Simulation summary

r2SCAN meta-GGA predicts that SrCuO2(111) surface (Cmcm, #63) (outermost layer O, subsurface Cu) has a surface energy γ of 0.8 J/m^2.

r2SCAN with HSE06 band edges predicts that K vacancy in KNaSmTaO5 (P4/nmm) (remark: further charges may be stable) has a PL band width W(300 K) for electron capture by the 0 state of 0.84 eV.

HSE06 hybrid DFT gives the V_Zn–Ag_Zn complex in zinc-blende ZnS (F-43m, #216) (remark: Ag_Zn–v_Zn(+1) can rearrange into a lower defect; the host may rearrange around Ag_Zn–v_Zn(+1); Ag_Zn–v_Zn can rearrange into a lower defect; shallow levels aren't counted) a highest stable charge state of 1 e.

r2SCAN with HSE06 band edges predicts that the Ti_Ta defect in NaBa3TaO6 (R-3c, #167) (in the growth environment that most promotes this defect) has an E_form (E_F at midgap) of -0.39 eV.

r2SCAN meta-GGA gives the (001) surface of Gd2GeO5 (P21/c) (ending in O (out of GdO) over Gd, Ge, half a plane of O, O, O, Gd (out of GdO), GdO, O, O, Gd, Ge, 4 O, Ge, Gd, O, O, GdO and GdO, from the bulk band edges) an ionization potential of 7.6 eV.

r2SCAN+U gives Zn2V3O8(110) surface (P1, #1) (outermost layer Zn, subsurface 2 O, V, 2 O, Zn and V2O3 and, on the other side, outermost layer O, subsurface V2O3) a mean surface energy γ of 0.94 J/m^2 and a tensile surface stress averaged over both faces and all in-plane directions of 1.2 N/m.

HSE06 hybrid DFT gives the (101) surface of Li5La5Si4N12 (P-4b2) (ending in Li over La, N, LiSi (out of LiLaSiN2) and N, from the bulk band edges) an ionization potential of 4.2 eV.

DD-RSH-CAM predicts that the H_i defect in scheelite LuNbO4 has a (0/+) thermodynamic transition level above the valence band edge of 4.82 eV, a (0/+) thermodynamic transition level below the conduction band edge of 1.65 eV, a (-/0) thermodynamic transition level above the valence band edge of 5.03 eV and a (-/0) thermodynamic transition level below the conduction band edge of 1.44 eV.

r2SCAN meta-GGA predicts that VIrGe(311) surface (F-43m, #216) (outermost layer a half-occupied layer of Ir, subsurface V, from the bulk band edges) has an ionization potential of 4.3 eV.

r2SCAN meta-GGA predicts that ScZr4Se8 (R-3m, #166) has a shortest Zr–Se distance of 2.68 angstrom and a shortest Sc–Se distance of 2.69 angstrom.

r2SCAN with HSE06 band edges predicts that the La_Sr defect in Sr(OH)2 (Pnma, #62) (in the growth environment that most promotes this defect) (remark: further charges may be stable) has a formation energy E_f of the defect with charge +1 for a Fermi level at the top of the valence band of -2.94 eV.

HSE06 hybrid DFT predicts that the V_O defect in α-quartz SiO2 (P3_221, #154) has a (0/2+) thermodynamic transition level above the valence band edge of 2.45 eV, a (0/2+) thermodynamic transition level below the conduction band edge of 5.33 eV, a (-/0) thermodynamic transition level above the valence band edge of 7.75 eV and a (-/0) thermodynamic transition level below the conduction band edge of 0.04 eV.

r2SCAN+rVV10 gives RbGdSe2(0001) surface (R-3m, #166) (outermost layer a half-occupied layer of Rb, subsurface Se) a surface energy γ of 0.6 J/m^2.

r2SCAN+rVV10 with HSE06 band edges predicts that O on Te's site in CaTe2 (Pa-3) (in the growth that favours it most) has a formation energy E_f of the defect with charge 0 for a Fermi level at the top of the valence band of 1.57 eV, a formation energy E_f of the defect with charge -1 for a Fermi level at the top of the valence band of 2.86 eV and a formation energy E_f of the defect with charge -2 for a Fermi level at the top of the valence band of 4.16 eV.

r2SCAN meta-GGA gives the (10-11) surface of Sc2AsS (R-3m) (ending in half a plane of S over Sc) a scalar surface stress ½ Tr f (positive if tensile) of 0.6 N/m.

r2SCAN+rVV10 predicts that a random alloy of Ge0.933Zn0.067Te (R3m, #160) has a ΔH_mix of 2.0 meV/atom, an interaction parameter Ω of 0.064 eV per shared site, a theoretical density of 6.10 g/cm3 and a relative volume deviation from Vegard's law of -0.7 %.

PBE0 gives the Al_Hf–Al_Hf complex in HfO2 (Pca2_1, #29) an association energy for Al_Hf′ + Al_Hf′ ⇌ (Al_Hf-Al_Hf)′′ (isolated defects minus complex) of 0.14 eV.

HSE06 hybrid DFT predicts that the Si_Ga defect in Cu2GaBS4 (I-4, #82) has a (-/+) thermodynamic transition level above the valence band edge of 2.16 eV, a (-/+) thermodynamic transition level below the conduction band edge of 0.92 eV, a (3-/-) thermodynamic transition level above the valence band edge of 2.93 eV and a (3-/-) thermodynamic transition level below the conduction band edge of 0.15 eV.

HSE06 hybrid DFT gives a random alloy of Zn0.629Pb0.371Se (F-43m, #216) (remark: The cell didn't keep the structure that is given, since its atoms moved up to 1.5 Å from their sites and it was strained by 8%, so its values are those of a distorted form) a computed VBM–CBM gap of 1.9 eV.

r2SCAN+rVV10 with HSE06 band edges predicts that Bi vacancy in LaPdBi (F-43m) (in the growth that favours it most) (remark: further charges may be stable) has a formation energy E_f of the defect with charge +3 for a Fermi level at the top of the valence band of 3.17 eV and a formation energy E_f of the defect with charge +2 for a Fermi level at the top of the valence band of 2.46 eV.

HSE06 hybrid DFT gives γ-Y2Si2O7(011) surface (outermost layer YO, subsurface O, from the bulk band edges) an ionization potential of 7.0 eV.

HSE06 hybrid DFT predicts that ordered SnI0.5Br1.5 (C2/m, #12) has a computed monolayer energy gap of 2.90 eV.

r2SCAN with HSE06 band edges predicts that the Li_Mg defect in olivine-type Mg2SnS4 (4c site (0.23, 0.25, 0.5), most favorable growth conditions for this defect) (remark: further charges may be stable) has a formation energy E_f of the defect with charge +1 for a Fermi level at the top of the valence band of 0.50 eV and a formation energy E_f of the defect with charge -1 for a Fermi level at the top of the valence band of 2.08 eV.

r2SCAN+rVV10 gives ordered PtTe0.5Se0.5 (R3m, #160) a shortest Pt–Se distance of 2.46 angstrom and a shortest Pt–Te distance of 2.58 angstrom.